Simulation summary

amorphous oxide of In and Ga in the atomic ratio 1:5, O atom (bonded to 3 Ga; 2.68 Å from the defect) at interstitial H (charge -1; as a hydroxyl; nearest metals Ga at 2.4 Å, Ga at 2.5 Å, Ga at 2.5 Å, Ga at 2.7 Å and Ga at 2.8 Å) by r2SCAN (remark: not checked against measurements; a learned potential made the glass; metals trap two of the electrons, and in HSE06 such forms are almost never as stable as charge +1; without the cell's charged background, about 0.2 eV higher per unit of positive charge; with the core hole its sign may differ) => initial-state contribution to the O 1s binding energy shift from the average over O atoms in the defect-free film 0.37 eV, defect-induced initial-state shift in the O 1s binding energy of the same atom -0.42 eV
amorphous oxide of In and Zn in the atomic ratio 1:1, O atom (bonded to 1 In and 3 Zn; 3.84 Å from the defect) at an O vacancy holding one H (charge +1; as H on metal; the missing O was bonded to 1 In and 3 Zn; nearest metals In at 1.8 Å, Zn at 2.1 Å, Zn at 2.3 Å, Zn at 3.1 Å and Zn at 3.3 Å) by r2SCAN (remark: not checked against measurements; a learned potential made the glass; includes a lasting rearrangement of the glass; without the cell's charged background, about 0.2 eV higher per unit of positive charge; with the core hole its sign may differ) => initial-state contribution to the O 1s binding energy shift from the average over O atoms in the defect-free film -0.30 eV, defect-induced initial-state shift in the O 1s binding energy of the same atom 0.00 eV
amorphous oxide of Ga and Zn in the atomic ratio 1:1, O atom (bonded to 2 Ga and 1 Zn; to 2 Ga and 2 Zn without the defect; 3.69 Å from the defect) at an O vacancy (charge +2; the missing O was bonded to 2 Ga and 1 Zn; nearest metals Zn at 2.1 Å, Ga at 2.1 Å, Ga at 2.5 Å, Ga at 3.1 Å and Ga at 3.7 Å) by r2SCAN (remark: not checked against measurements; a learned potential made the glass; includes a lasting rearrangement of the glass; without the cell's charged background, about 0.2 eV higher per unit of positive charge; with the core hole its sign may differ) => initial-state contribution to the O 1s binding energy shift from the average over O atoms in the defect-free film -0.22 eV, defect-induced initial-state shift in the O 1s binding energy of the same atom -0.42 eV
amorphous In-Ga-Zn oxide (In:Ga:Zn = 3:2:1), O atom (bonded to 2 In, 1 Ga and 1 Zn; 3.70 Å from the defect) at interstitial H (charge +1; as a hydroxyl; nearest metals Ga at 2.4 Å, In at 2.6 Å, Ga at 2.7 Å, Ga at 2.7 Å and In at 3.2 Å) by r2SCAN (remark: not checked against measurements; a learned potential made the glass; without the cell's charged background, about 0.2 eV higher per unit of positive charge; with the core hole its sign may differ) => initial-state contribution to the O 1s binding energy shift from the average over O atoms in the defect-free film 0.34 eV, defect-induced initial-state shift in the O 1s binding energy of the same atom 0.33 eV
amorphous oxide of In and Ga in the atomic ratio 1:1, O atom (bonded to 3 In and 1 Ga; to 3 In without the defect; 2.24 Å from the defect) at an O vacancy with one H 2.1 Å away (charge -1; as H on metal; the missing O was bonded to 2 In and 1 Ga; the metals nearest to the vacant site are Ga at 1.6 Å, In at 2.0 Å, In at 2.2 Å, In at 3.7 Å and Ga at 3.7 Å) by r2SCAN (remark: not checked against measurements; a learned potential made the glass; it may ionize in a larger cell; metals trap two of the electrons, and in HSE06 such forms are almost never as stable as charge +1; without the cell's charged background, about 0.2 eV higher per unit of positive charge; with the core hole its sign may differ) => initial-state contribution to the O 1s binding energy shift from the average over O atoms in the defect-free film -0.22 eV, defect-induced initial-state shift in the O 1s binding energy of the same atom 0.06 eV
amorphous oxide of Ga and Zn in the atomic ratio 2:1, O atom (bonded to 2 Ga and 1 Zn; 2.75 Å from the defect) at an O vacancy holding two H (charge 0; as two H on metals; the missing O was bonded to 2 Ga and 1 Zn; nearest metals Ga at 2.0 Å, Zn at 2.0 Å, Ga at 2.3 Å, Ga at 3.2 Å and Ga at 3.2 Å) by r2SCAN (remark: not checked against measurements; a learned potential made the glass; with the core hole its sign may differ) => initial-state contribution to the O 1s binding energy shift from the average over O atoms in the defect-free film 0.38 eV, defect-induced initial-state shift in the O 1s binding energy of the same atom 0.20 eV
amorphous oxide of In and Ga in the atomic ratio 3:1, O atom (bonded to 4 In; to 3 In without the defect; 3.23 Å from the defect) at an O vacancy holding one H (charge +1; as H on metal; the missing O was bonded to 4 In; nearest metals In at 2.2 Å, In at 2.3 Å, In at 2.3 Å, In at 2.4 Å and In at 3.6 Å) by r2SCAN (remark: not checked against measurements; a learned potential made the glass; without the cell's charged background, about 0.2 eV higher per unit of positive charge; with the core hole its sign may differ) => initial-state contribution to the O 1s binding energy shift from the average over O atoms in the defect-free film 0.29 eV, defect-induced initial-state shift in the O 1s binding energy of the same atom 0.39 eV
amorphous InGaZnO₄ generated with a cooling rate of 3 K/ps, O atom (bonded to 1 Ga and 3 Zn; 4.00 Å from the defect) at an O vacancy (charge 0; the missing O was bonded to 2 In and 2 Zn; nearest metals In at 1.9 Å, In at 1.9 Å, Zn at 2.2 Å, Zn at 2.3 Å and Ga at 3.4 Å) by r2SCAN (remark: not checked against measurements; a learned potential made the glass; with the core hole its sign may differ) => initial-state contribution to the O 1s binding energy shift from the average over O atoms in the defect-free film 0.17 eV, defect-induced initial-state shift in the O 1s binding energy of the same atom -0.16 eV